Formula & Symmetry & Case & Method & Result \\
\hline
Y$_2$Ru$_2$Zn & Immm & - & PBEsol+DMFT & largest lasting moment of a d shell in the paramagnet 0.178 μB; largest instantaneous moment of a d shell 1.479 μB; mass enhancement of the quasiparticles 1.201 \\
BaMnN$_3$ & Cmcm & - & PBEsol+DMFT & largest lasting moment of a d shell in the paramagnet 0.330 μB; largest instantaneous moment of a d shell 1.944 μB; mass enhancement of the quasiparticles 1.327 \\
Zr$_2$Ti$_3$VO$_2$ & Imm2 & uniaxially strained by -3.6% along [010], zero transverse strain & PBEsol+DMFT & largest lasting moment of a d shell in the paramagnet 0.338 μB; largest instantaneous moment of a d shell 1.923 μB; mass enhancement of the quasiparticles 1.217 \\
ScPdAs & F$\bar{4}$3m & - & PBEsol+DMFT & largest lasting moment of a d shell in the paramagnet 0.009 μB; largest instantaneous moment of a d shell 0.776 μB \\
TiRhCuAl & F-43m & - & PBEsol+DMFT & largest lasting moment of a d shell in the paramagnet 0.164 μB; largest instantaneous moment of a d shell 1.588 μB; mass enhancement of the quasiparticles 1.132 \\
HfTaNi$_2$Ge$_4$ & P4mm & - & PBEsol+DMFT & largest lasting moment of a d shell in the paramagnet 0.147 μB; largest instantaneous moment of a d shell 1.003 μB; mass enhancement of the quasiparticles 1.230 \\
VF$_2$Cl$_2$ & P2/c & - & PBEsol+DMFT & largest lasting moment of a d shell in the paramagnet 1.018 μB; largest instantaneous moment of a d shell 1.567 μB \\
In2CuO4 & P4/ncc & on the lattice of Bi2CuO4 & PBEsol+DMFT & largest lasting moment of a d shell in the paramagnet 0.832 μB; largest instantaneous moment of a d shell 0.938 μB \\
HfNbNi & Ima2 & - & PBEsol+DMFT & largest lasting moment of a d shell in the paramagnet 0.158 μB; largest instantaneous moment of a d shell 1.768 μB; mass enhancement of the quasiparticles 1.117 \\
YTi$_2$N$_3$ & I4/mmm & with the lattice vectors of YZr$_2$N$_3$ & PBEsol+DMFT & largest lasting moment of a d shell in the paramagnet 0.147 μB; largest instantaneous moment of a d shell 1.428 μB; mass enhancement of the quasiparticles 1.277 \\
1T-vanadium diselenide & - & - & PBEsol+DMFT & largest lasting moment of a d shell in the paramagnet 0.635 μB; largest instantaneous moment of a d shell 1.931 μB; mass enhancement of the quasiparticles 1.622 \\
Heusler HfNi$_2$Ga & - & - & PBEsol+DMFT & largest lasting moment of a d shell in the paramagnet 0.085 μB; largest instantaneous moment of a d shell 1.012 μB; mass enhancement of the quasiparticles 1.240 \\
PdNi$_2$Al & P4/mmm & at 5 GPa & PBEsol+DMFT & largest lasting moment of a d shell in the paramagnet 0.213 μB; largest instantaneous moment of a d shell 1.003 μB; mass enhancement of the quasiparticles 1.797 \\
VAlB & Cmcm & - & PBEsol+DMFT & largest lasting moment of a d shell in the paramagnet 0.236 μB; largest instantaneous moment of a d shell 1.817 μB; mass enhancement of the quasiparticles 1.242 \\
ScIrCoIn & F$\bar{4}$3m & - & PBEsol+DMFT & largest lasting moment of a d shell in the paramagnet 0.309 μB; largest instantaneous moment of a d shell 1.461 μB; mass enhancement of the quasiparticles 1.613 \\
VPdGa & P-62m & - & PBEsol+DMFT & largest lasting moment of a d shell in the paramagnet 1.670 μB; largest instantaneous moment of a d shell 2.477 μB; mass enhancement of the quasiparticles 2.678 \\